DFT results

r2SCAN+U+rVV10 gives Cr3SeI4Cl3 [P3m1] an opposite-spin valence band edge below the VBM of 0.10 eV and a width of the fully spin-polarized energy window above the CBM of 1.32 eV. r2SCAN+rVV10 predicts that ZrSe2S [P2_1/m] has a second-order elastic constant C11 of 119 GPa, a second-order elastic constant C12 of 19.3 GPa, a second-order elastic constant C13 of 7.2 GPa, a second-order elastic constant C22 of 146 GPa, a second-order elastic constant C23 of 17.3 GPa and a second-order elastic constant C33 of 51.9 GPa. r2SCAN+rVV10 gives CsTl2Br4 [Cmcm] a density of states at the Fermi level with spin-orbit coupling of 0.51 per eV per atom. DFT-r2SCAN gives Sr2MnIr4Ge3 [P-4m2] an average Bader volume per Sr atom of 16.9 Å3, an average Bader volume per Mn atom of 12.4 Å3, an average Bader volume per Ir atom of 23.6 Å3 and an average Bader volume per Ge atom of 15.6 Å3. DFT-r2SCAN predicts that CsMnS2 [C2/m] has a Neel temperature of 133 K, a molecular-field ordering temperature of 1180 K and a paramagnetic Curie–Weiss temperature of -1370 K. DFT-r2SCAN predicts that CaPt6Al12 [R-3m] has a shear modulus of 69.2 GPa, a modulus of elasticity in tension of 175 GPa, a Poisson ratio (ν) of 0.27, a crystal density of 7.89 g/cm3, a K of 126 GPa and a universal anisotropy index (5G_V/GR + KV/KR − 6) of 0.24. DFT-r2SCAN gives CaCuScS3 [Cmcm] a band gap pressure coefficient of -8.0 meV/GPa, a computed V(dE_g/dV) of 0.54 eV, a computed logarithmic volume derivative of the minimum direct bandgap of -0.40 eV and a K of 67.3 GPa. r2SCAN+rVV10 predicts that C7H4BrN3O2 [P2_1/c] has a me* of 3.10 mₑ. r2SCAN+rVV10 predicts that Na2Ga3Sb3 [Pnma] has a ΔE(VB1–VB2) of 0.11 eV. DFT-HSE06 gives LaInOSe2 [Aem2] a computed energy gap of 1.85 eV. DFT-r2SCAN predicts that Ca4SnAs [P4/mmm] has an average Bader volume per Ca atom of 17.4 Å3, an average Bader volume per Sn atom of 68.1 Å3 and an average Bader volume per As atom of 53.5 Å3. r2SCAN shifted to the HSE06 gap predicts that Cs2PtPa3O12 [R-3m] has a refractive index in the long-wavelength limit of 2.73, an ε∞ of 7.44, a refractive index at a wavelength of 589 nm of 1.60, a birefringence in the long-wavelength limit of 0.280, a Δn at 589 nm of 0.528 and a photon energy hν at the 1 per micron onset of direct absorption of 0.87 eV. DFT-r2SCAN predicts that the 193Ir Mössbauer spectrum of LaIr4In6 [I-42m] has a δIS (Ir, rel. to Ir metal) of -0.41 mm/s. r2SCAN shifted to the HSE06 gap gives Sr7H12Br2 [P-6] a refractive index in the long-wavelength limit of 1.90, an ε∞ of 3.61, a refractive index at a wavelength of 589 nm of 1.95, a birefringence in the long-wavelength limit of 0.018, a Δn at 589 nm of 0.024 and an Abbe coefficient of 23. DFT-r2SCAN predicts that RbH2PO2 [Pnma] has a K/G of 2.74, a longitudinal speed of sound of 2.98 km/s, a transverse elastic wave velocity vt of 1.48 km/s, a Debye-averaged speed of sound of 1.66 km/s, a Debye characteristic temperature of 196 K and a κL,min of 0.52 W/m·K. DFT-r2SCAN gives Ca2Au3Sn2 [R-3m] a lightness in the CIE L*a*b* color space of 82, an a* (CIELAB colour) of -1, a CIE b* of -1 and a C* (CIELAB color) of 1.